Simulation summary

Crystal, Space group, System, Functional, Remark, Result
ordered Mg0.8Zn0.2Se0.2Te0.8, Cm, +1.5% (001) biaxial strain, HSE06, -, longest center-to-vertex distance in the Zn coordination polyhedron 2.705 angstrom; lattice strain perpendicular to the (001) planes -1.628 %
C14H10Ga2Cl4O4, P-1, -, DD-RSH-CAM+SOC, -, computed minimum vertical band gap 5.779 eV
Au2Hg2La, I4/mmm, -, MACE-MPA-0 (machine-learned potential), -, atomic volume 24.9 Å3/atom
ordered SrAgP0.5Sb0.5, P-6m2, under 0.5 GPa pressure, r²SCAN, -, atomic volume 25.8 Å3/atom
As2CdCoMgO8, P1, +1.6% biaxial (001) strain at constant perpendicular cell length, AM05, -, net magnetization 0.23 μ_B/atom
AlCo2Ta2, P4/mbm, -, PBEsol, -, DOS within ~0.2 eV of E_F 0.613 states/eV per atom
C8Nb3Si5, P3m1, -, MGGAC, -, DOS within ~0.4 eV of E_F 0.339 states/eV per atom
Ga3PBi2, P4/mmm, -, HSE06, -, computed band gap 0.00 eV
AlMo4W, C2/m, +2% (001) biaxial strain, PBEsol, -, "DOS within ~0.2 eV of E_F 0.604 states/eV per atom; E(ε) − E(0) 16.18 meV/atom; average in-plane normal stress (+ tensile, − compressive) 8.145 GPa"
Co2Fe2Pd3, R3m, +1.6% (0001) biaxial strain, r²SCAN, -, computed band gap 0.00 eV
HfS6Sn2, C2/m, -, LMBJ, -, computed band gap 1.58 eV
CuNi2Zr2, C2/c, -, PBEsol, without LO-TO splitting, ω_max(Γ) 290 cm^-1